Q: What does OFR2 give for VTaCSe<sub>2</sub> (P3m1) (+1.5% biaxial strain in (11-20), no Poisson relaxation)?
A: The near-Fermi-level density of states (DOS, window half-width ≈ 0.2 eV) is 0.244 states/eV per atom.

Q: What does SCAN give for CsCl-type RhIn (Pm-3m) (-0.8% biaxial strain in the (110) plane)?
A: The near-Fermi-level density of states (DOS, window half-width ≈ 0.2 eV) is 0.561 states/eV per atom, the Fermi velocity averaged over the Fermi surface is 4.180 10⁵ m/s, the E(ε) − E(0) is 1.784 meV per atom and the average in-plane normal stress (+ tensile, − compressive) is -1.971 GPa.

Q: What does r2SCAN+SOC give for LaIrZn (P-6m2) (+2.4% axial strain in the [1-100] direction)?
A: The near-Fermi-level density of states (DOS, window half-width ≈ 0.2 eV) is 0.473 states/eV per atom, the Fermi velocity averaged over the Fermi surface is 3.949 10⁵ m/s, the E(ε) − E(0) is -0.466 meV per atom and the σ<sub>uniaxial</sub> (tensile > 0) is -0.472 GPa.

Q: What does MS-B86bl give for CsCl-type LiPd (Pm-3m) (+1% biaxial strain in the (111) plane)?
A: The near-Fermi-level density of states (DOS, window half-width ≈ 0.2 eV) is 0.378 states/eV per atom, the Fermi velocity averaged over the Fermi surface is 7.414 10⁵ m/s, the E(ε) − E(0) is 1.175 meV per atom and the average in-plane normal stress (+ tensile, − compressive) is 1.592 GPa.